* ordered In0.25Al0.75P [P-43m], substitutional Ta impurity at the In site, an ordered alloy: DD-RSH-CAM distance from the Ta atom to its nearest neighbour, P (charge -1) 2.45 Å, displacement of the Ta atom from the lattice site (charge -1) 0.04 Å